DFT results

gas-phase dissociative electron attachment e⁻ + InMe3(OH2) → InMe2(OH2) + CH3⁻ by ωB97M-V//ωB97X-D3(BJ) (remark: not checked against measurements) => thermochemical onset at 0 K 2.78 eV
the gas-phase dissociative ionization e⁻ + SbMe2(iPr) → SbMe(iPr)⁺ + CH3 + 2 e⁻ by ωB97M-V//ωB97X-D3(BJ) (remark: not checked against measurements) => thermochemical onset at 0 K 9.75 eV
the gas-phase dissociative ionization e⁻ + FeO(OH)2 → FeO(OH) + OH⁺ + 2 e⁻ by ωB97M-V//ωB97X-D3(BJ) (remark: not checked against measurements; the double hybrid and the other functionals disagree; a ground state's spin is unsure) => thermochemical onset at 0 K 15.77 eV
gas-phase dissociative electron attachment e⁻ + Si(vinyl)Cl3 → Si(vinyl)Cl2⁻ + Cl by r2SCAN-D4//ωB97X-D3(BJ) (remark: not checked against measurements) => thermochemical onset at 0 K 2.53 eV
gas-phase ion-pair formation e⁻ + Ru(EtCp) → Ru⁺ + EtCp⁻ + e⁻ by B2GP-PLYP-D3(BJ)//ωB97X-D3(BJ) (remark: not checked against measurements; an atom's spin-orbit lowering may be too small) => thermochemical onset at 0 K 8.86 eV
gas-phase ion-pair formation e⁻ + CF3NO → CF2NO⁺ (much stretched) + F⁻ + e⁻, parent molecule: trifluoronitrosomethane by CCSD(T)//ωB97X-D3(BJ) (remark: not checked against measurements; a ground state's spin is unsure; DFT may falsely share the charge between the ion's pieces) => thermochemical onset at 0 K 10.57 eV
gas-phase dissociative ionization e⁻ + SnMe → Sn + CH3⁺ + 2 e⁻ by B2GP-PLYP-D3(BJ)//ωB97X-D3(BJ) (remark: not checked against measurements; an atom's spin-orbit lowering may be too small) => thermochemical onset at 0 K 11.98 eV
gas-phase dissociative ionization e⁻ + GaMe2(acac) → GaMe2 + acac⁺ (rearranged) + 2 e⁻, acac: acetylacetonato by B2GP-PLYP-D3(BJ)//ωB97X-D3(BJ) (remark: not checked against measurements) => thermochemical onset at 0 K 13.18 eV